{"compound": "silicon dioxide", "space_group": "P1", "observed": "SiO2 (phase not stated): band gap 9.0 eV (300 K)", "method": "DD-r²SCANH", "calculated widest gap near the Fermi level [eV]": 11.07, "calculated gap between filled and empty levels [eV]": 11.07}
{"compound": "In₂GaN₃", "space_group": "P4̄m2", "system": "Si_In (site 3 of 3), 1 out of 16", "method": "DFT (r2SCAN)", "calculated widest gap near the Fermi level [eV]": 0.398, "calculated gap between filled and empty levels [eV]": 0.000}
{"compound": "lithium azide", "space_group": "R3̄m", "system": "C_N (1-fold site), 1 out of 24", "method": "hybrid DFT (HSE06)", "calculated widest gap near the Fermi level [eV]": 3.175, "calculated gap between filled and empty levels [eV]": 0.000, "net spin moment of the cell [μB]": 1, "largest spin moment on one atom [μB]": 0.428}
{"compound": "orthorhombic perovskite barium plumbate", "system": "neutral Cuᵢ, supercell of 30 atoms", "method": "hybrid DFT (HSE06)", "calculated widest gap near the Fermi level [eV]": 0.674, "calculated gap between filled and empty levels [eV]": 0.000}
{"compound": "wurtzite boron monophosphide", "system": "Co_B, 1 out of 24", "observed": "undoped BP (F-43m): band gap 2.0 eV (298 K)", "method": "AM05+U", "calculated widest gap near the Fermi level [eV]": 0.310, "calculated gap between filled and empty levels [eV]": 0.310}
{"compound": "Na₃CoO₂", "space_group": "P4₂/mnm", "method": "WC", "calculated widest gap near the Fermi level [eV]": 0.596, "calculated gap between filled and empty levels [eV]": 0.596}
{"compound": "Sr₂BN₂F", "space_group": "Pnma", "system": "S_N (6-fold site), 1 out of 16", "method": "r²SCAN+D4", "remark": "doubtful", "calculated widest gap near the Fermi level [eV]": 1.474}
{"compound": "Sc₂In₂GaN₅", "space_group": "R3̄m", "system": "neutral Va_N (next to 6 In), supercell of 30 atoms", "method": "DFT (PBEsol)", "calculated widest gap near the Fermi level [eV]": 0.748, "calculated gap between filled and empty levels [eV]": 0.000}
{"compound": "Al2Se2Te", "space_group": "I41md", "system": "S substituting for Te, 1 in 8", "method": "SCAN", "calculated widest gap near the Fermi level [eV]": 2.890, "calculated gap between filled and empty levels [eV]": 2.890}
{"compound": "Y₃Sc₂GaN₆", "space_group": "Cm", "method": "revPBE0", "calculated widest gap near the Fermi level [eV]": 2.418, "calculated gap between filled and empty levels [eV]": 2.418}
{"compound": "BeSiP2", "space_group": "I-42d", "system": "N substituting for P, 1 in 32", "method": "DD-RSH-CAM", "calculated widest gap near the Fermi level [eV]": 1.902, "calculated gap between filled and empty levels [eV]": 1.902}
{"compound": "cotunnite hafnium dioxide", "space_group": "Pnma", "system": "Si_Hf, 1 out of 16", "observed": "undoped HfO2 (phase not stated): band gap 5.9 eV", "method": "PBE0", "calculated widest gap near the Fermi level [eV]": 5.808, "calculated gap between filled and empty levels [eV]": 5.808}